First-principles data

- gaseous SnMe3(OiPr), name: isopropoxotrimethyltin: binary-encounter-Bethe (BEB) theory on Hartree-Fock orbitals with an ωB97M-V threshold (remark: not checked against measurements) total electron-impact ionization cross section at 10 eV 0.162 Å², total electron-impact ionization cross section at 12 eV 0.707 Å², total electron-impact ionization cross section at 15 eV 2.28 Å², total electron-impact ionization cross section at 20 eV 7.27 Å², total electron-impact ionization cross section at 30 eV 14.5 Å², total electron-impact ionization cross section at 50 eV 20.6 Å²
- amorphous indium-gallium oxide (1:2 In:Ga), Ga atom (bonded to 4 O; 3.74 Å from the defect) at an O vacancy (charge +2; the missing O was bonded to 4 In; nearest metals In at 2.0 Å, In at 2.2 Å, In at 2.5 Å, Ga at 3.2 Å and In at 3.5 Å): HSE06 on r2SCAN geometries (remark: such values missed their lab check; a learned potential made the glass; includes a lasting rearrangement of the glass) ⁷¹Ga QCC (C_Q) 17.7 MHz
- non-crystalline In–Ga–Zn oxide with [In]:[Ga]:[Zn] = 2:2:1, O atom (bonded to 1 In, 2 Ga and 1 Zn; 4.00 Å from the defect) at interstitial H (charge -1; as H on metal; nearest metals Ga at 1.8 Å, Zn at 1.9 Å, In at 2.0 Å, Ga at 3.3 Å and Zn at 3.7 Å): DFT-r2SCAN (remark: not checked against measurements; a learned potential made the glass; usually not the lowest form at this charge; without the cell's charged background, about 0.2 eV higher per unit of positive charge; with the core hole its sign may differ) initial-state oxygen 1s core-electron binding energy minus its mean value in the film without defects -0.10 eV, initial-state O 1s core-level shift (CLS) from the same atom's binding energy in the pristine structure -0.01 eV
- non-crystalline Ga2O3, O atom (bonded to 3 Ga; 3.30 Å from the defect) at an O vacancy (charge 0; the missing O was bonded to 2 Ga; nearest metals Ga at 1.3 Å, Ga at 1.6 Å, Ga at 3.0 Å, Ga at 3.5 Å and Ga at 3.7 Å): DFT-r2SCAN (remark: not checked against measurements; a learned potential made the glass; includes a lasting rearrangement of the glass; with the core hole its sign may differ) initial-state oxygen 1s core-electron binding energy minus its mean value in the film without defects -0.76 eV, initial-state O 1s core-level shift (CLS) from the same atom's binding energy in the pristine structure -0.18 eV
- amorphous InGaZnO4 of low density (4.75 g/cm³), In atom (bonded to 5 O; 2.82 Å from the defect) at interstitial H (charge +1; as a hydroxyl; nearest metals Zn at 2.5 Å, Ga at 2.6 Å, Zn at 2.6 Å, In at 2.6 Å and In at 2.8 Å): HSE06 on r2SCAN geometries (remark: such values missed their lab check, which had only other elements; a learned potential made the glass) ¹¹⁵In nuclear quadrupole coupling constant (C_Q) 110 MHz
- hydroxylated anatase TiO2(001), with 4.7 terminal OH per nm², surface O atom (bonded to Ti, and to Ti of the adsorbate; 0.3 Å below the adsorbate-free surface's top heavy atom) beside the adsorbed product of the step O-Ti(OiPr)3* + O3 → O-Ti(OiPr)2(OCMe2-OOOH)* (earlier: Ti(OiPr)4 binds at O-H and loses OiPr as iPrOH), coverage 0.78 per nm²: r2SCAN on r2SCAN+rVV10 geometries (remark: the real surface's full reconstruction is left out; the product may have lower forms) O Bader charge (ground state) -1.08 e, Bader atomic charge q(O) in the core-hole final state, hole charge counted -0.69 e
- alpha-Al2O3, (C_O–N_O) defect complex, charge +2, spin 1/2, about C1 symmetry, nucleus: O with 1 C at 1.49 Å and 3 Al at 1.87 to 2.09 Å, 1.49 Å from the atom with the most spin: DD-PBE0 on HSE06 geometries ¹⁷O Fermi contact term -7.83 MHz, ¹⁷O dipolar hyperfine coupling T (A∥ = a_iso + 2T) -9.93 MHz, ¹⁷O NQCC -7.68 MHz, spin density integrated over the atom's Voronoi cell 0.050 electrons
- Si, Hf_i defect, charge +2, spin 1, about C3v symmetry, nucleus: Hf with 10 Si at 2.52 to 2.85 Å, part of the defect and with the most spin: DFT-HSE06 (remark: the ground state is unsure) spin density integrated over the atom's Voronoi cell 0.605 electrons, s-orbital spin population in the atom's PAW sphere 0.003 electrons, local p-channel spin population (PAW-sphere projection) 0.005 electrons, d-orbital spin population in the atom's PAW sphere 0.453 electrons